DFT results

formula  symmetry  theory  theoretical density [g/cm^3]  formation energy with respect to competing phases [meV per atom]  atomization energy per atom [eV atom⁻¹]  density of states at the Fermi level [per eV per atom]
rhombohedral HfH (hafnium monohydride)  No. 160  r²SCAN  12.20  56  4.74  0.27